Simulation summary

Ca3Sr3As4P2 (P-62m) was studied in r2SCAN, where its Hill-averaged shear modulus G_H equals 29.32 GPa, its E_VRH equals 73.14 GPa, its elastic modulus C11 equals 89.15 GPa, its elastic modulus C12 equals 35.14 GPa, its elastic modulus C13 equals 23.36 GPa and its elastic modulus C33 equals 92.05 GPa.
Mg2Y (I4/mmm) was studied in PET-OMAD-S (machine-learned potential) (remark: doubtful: it relaxed to a cell whose proportions differ from the given one's by over 8%), where its Hill-averaged shear modulus G_H equals 21.50 GPa, its E_VRH equals 54.10 GPa, its elastic modulus C11 equals 55.48 GPa, its elastic modulus C12 equals 21.76 GPa, its elastic modulus C13 equals 33.22 GPa and its elastic modulus C33 equals 48.21 GPa.
Within SevenNet-0 (machine-learned potential), LiCu2AsS4 (I-42m) is found to have a Hill-averaged shear modulus G_H of 13.47 GPa, an E_VRH of 36.95 GPa, an elastic modulus C11 of 59.19 GPa, an elastic modulus C12 of 41.05 GPa, an elastic modulus C13 of 43.09 GPa and an elastic modulus C33 of 57.86 GPa.
Within PET-OMat-S (machine-learned potential), Mo4AuC2As (P-6m2) is found to have a Hill-averaged shear modulus G_H of 71.02 GPa, an E_VRH of 189.7 GPa, an elastic modulus C11 of 275.6 GPa, an elastic modulus C12 of 125.9 GPa, an elastic modulus C13 of 164.4 GPa and an elastic modulus C33 of 272.8 GPa.
Zn4N2BrI (R-3m) was studied in PET-MAD-S 1.6 (machine-learned potential), where its Hill-averaged shear modulus G_H equals 24.31 GPa, its E_VRH equals 67.22 GPa, its elastic modulus C11 equals 185.4 GPa, its elastic modulus C12 equals 92.99 GPa, its elastic modulus C13 equals 45.49 GPa and its elastic modulus C33 equals 142.4 GPa.
BaWAs3 (C2/m) was studied in PET-OMAD-S (machine-learned potential), where its Hill-averaged shear modulus G_H equals 20.34 GPa, its E_VRH equals 52.78 GPa, its polycrystalline Poisson's ratio ν (Hill average) equals 0.297, its polycrystalline longitudinal sound velocity equals 3.300 km s⁻¹, its aggregate shear-wave velocity V_S equals 1.772 km s⁻¹ and its θ_D from elastic constants equals 194.0 K.
Within PET-OMat-S+D3(BJ) (machine-learned potential), ZrPbO4 (I-4m2) is found to have a Hill-averaged shear modulus G_H of 21.83 GPa, an E_VRH of 62.36 GPa, an elastic modulus C11 of 239.5 GPa, an elastic modulus C12 of 88.71 GPa, an elastic modulus C13 of 117.7 GPa and an elastic modulus C33 of 184.3 GPa.
Within r2SCAN, α-MgH2 (P42/mnm) (at 3 GPa) is found to have a Hill-averaged shear modulus G_H of 40.19 GPa, an E_VRH of 99.86 GPa, an elastic modulus C11 of 86.90 GPa, an elastic modulus C12 of 52.41 GPa and an elastic modulus C13 of 38.45 GPa.
TiSiO4 (I41md) was studied in MACE-MPA-0 (machine-learned potential), where its Hill-averaged shear modulus G_H equals 140.8 GPa, its E_VRH equals 354.3 GPa, its elastic modulus C11 equals 465.9 GPa, its elastic modulus C12 equals 33.36 GPa, its elastic modulus C13 equals 173.9 GPa and its elastic modulus C33 equals 565.5 GPa.
CdHe2TiF6 (Fm-3m) was studied in PBEsol, where its Hill-averaged shear modulus G_H equals 24.93 GPa, its E_VRH equals 67.49 GPa, its elastic modulus C11 equals 171.8 GPa, its elastic modulus C12 equals 29.32 GPa and its elastic modulus C44 equals 10.06 GPa.
Within PET-MAD-S 1.6+D3(BJ) (machine-learned potential), BaYSe2F (P4/mmm) is found to have a Hill-averaged shear modulus G_H of 33.22 GPa, an E_VRH of 83.89 GPa, an elastic modulus C11 of 126.9 GPa, an elastic modulus C12 of 29.60 GPa, an elastic modulus C13 of 15.05 GPa and an elastic modulus C33 of 157.6 GPa.
Within LDA, Ga3Al3Te2SeS3 (P31m) is found to have a Hill-averaged shear modulus G_H of 16.94 GPa, an E_VRH of 42.81 GPa, an ω_max(Γ) of the simulation cell of 416.9 cm-1, a mixing energy relative to GaAlTeS and GaAlSeS in the P3m1 structure of -1.753 meV/atom and a polycrystalline Poisson's ratio ν (Hill average) of 0.264.
Within PET-OMat-S (machine-learned potential), SnAu2InSb2 (P-4m2) (remark: doubtful: the cell is unstable against strain in DFT) is found to have a Hill-averaged shear modulus G_H of 8.22 GPa, an E_VRH of 23.67 GPa, an elastic modulus C11 of 78.21 GPa, an elastic modulus C12 of 65.81 GPa, an elastic modulus C13 of 55.11 GPa and an elastic modulus C33 of 86.84 GPa.
Within PET-OMat-S (machine-learned potential), Co10TiAl (Imm2) is found to have a Hill-averaged shear modulus G_H of 72.00 GPa, an E_VRH of 189.2 GPa, an ω_max(Γ) of the simulation cell of 344.5 cm-1, a mixing energy relative to Co5Al and Co5Ti in the P-62m structure of 2.245 meV/atom, a polycrystalline Poisson's ratio ν (Hill average) of 0.314 and a polycrystalline longitudinal sound velocity of 5.703 km s⁻¹.
LaYMn2Ru2P4 (C222) was studied in MACE-MPA-0 (machine-learned potential), where its Hill-averaged shear modulus G_H equals 59.91 GPa, its E_VRH equals 153.3 GPa, its ω_max(Γ) of the simulation cell equals 334.1 cm-1, its mixing energy relative to LaMnRuP2 and YMnRuP2 in the I-4m2 structure equals 18.31 meV/atom, its polycrystalline Poisson's ratio ν (Hill average) equals 0.279 and its polycrystalline longitudinal sound velocity equals 5.284 km s⁻¹.
Cd3Mg3S2Se4 (P-3m1) was studied in PET-OMat-S (machine-learned potential), where its Hill-averaged shear modulus G_H equals 35.66 GPa, its E_VRH equals 90.35 GPa, its elastic modulus C11 equals 112.8 GPa, its elastic modulus C12 equals 39.88 GPa, its elastic modulus C13 equals 40.79 GPa and its elastic modulus C33 equals 112.5 GPa.
Within PBEsol, YLi5F8 (I-4m2) is found to have a Hill-averaged shear modulus G_H of 34.05 GPa, an E_VRH of 88.88 GPa, an elastic modulus C11 of 128.5 GPa, an elastic modulus C12 of 42.42 GPa, an elastic modulus C13 of 49.49 GPa and an elastic modulus C33 of 147.2 GPa.
Within PET-OMat-S (machine-learned potential), ZnIn2SnSb4 (I-42m) is found to have a Hill-averaged shear modulus G_H of 17.52 GPa, an E_VRH of 45.40 GPa, an elastic modulus C11 of 50.23 GPa, an elastic modulus C12 of 30.14 GPa, an elastic modulus C13 of 29.99 GPa and an elastic modulus C33 of 52.33 GPa.
LuInB2O6 (R-3) was studied in PET-OMAD-S (machine-learned potential), where its Hill-averaged shear modulus G_H equals 55.62 GPa, its E_VRH equals 146.8 GPa, its ω_max(Γ) of the simulation cell equals 1193 cm-1, its mixing energy relative to LuBO3 and InBO3 in the R-3c structure equals 1.283 meV/atom, its polycrystalline Poisson's ratio ν (Hill average) equals 0.320 and its polycrystalline longitudinal sound velocity equals 5.850 km s⁻¹.
Within PBEsol, KNa2PO3S (Cm) is found to have a Hill-averaged shear modulus G_H of 19.53 GPa, an E_VRH of 49.54 GPa, a polycrystalline Poisson's ratio ν (Hill average) of 0.269, a polycrystalline longitudinal sound velocity of 4.992 km s⁻¹ and an aggregate shear-wave velocity V_S of 2.808 km s⁻¹.
Within MACE-MPA-0 (machine-learned potential), TlAgS (P-6m2) is found to have a Hill-averaged shear modulus G_H of 7.64 GPa, an E_VRH of 21.48 GPa, an elastic modulus C11 of 64.28 GPa, an elastic modulus C12 of 56.58 GPa, an elastic modulus C13 of 23.13 GPa and an elastic modulus C33 of 40.05 GPa.
Within SevenNet-0 (machine-learned potential), MgCd5S4Te2 (Cm) is found to have a Hill-averaged shear modulus G_H of 12.44 GPa, an E_VRH of 34.02 GPa, a polycrystalline Poisson's ratio ν (Hill average) of 0.368, a polycrystalline longitudinal sound velocity of 3.568 km s⁻¹, an aggregate shear-wave velocity V_S of 1.632 km s⁻¹ and a θ_D from elastic constants of 178.8 K.
Within PET-MAD-S 1.6 (machine-learned potential), Hg2CdSTe2 (Cm) is found to have a Hill-averaged shear modulus G_H of 12.59 GPa, an E_VRH of 34.42 GPa, a polycrystalline Poisson's ratio ν (Hill average) of 0.366, a polycrystalline longitudinal sound velocity of 2.936 km s⁻¹, an aggregate shear-wave velocity V_S of 1.347 km s⁻¹ and a θ_D from elastic constants of 142.5 K.
BaCuZn2Ga (Imm2) was studied in MACE-MPA-0 (machine-learned potential), where its Hill-averaged shear modulus G_H equals 12.85 GPa, its E_VRH equals 34.86 GPa, its polycrystalline Poisson's ratio ν (Hill average) equals 0.356, its polycrystalline longitudinal sound velocity equals 3.078 km s⁻¹, its aggregate shear-wave velocity V_S equals 1.454 km s⁻¹ and its θ_D from elastic constants equals 174.1 K.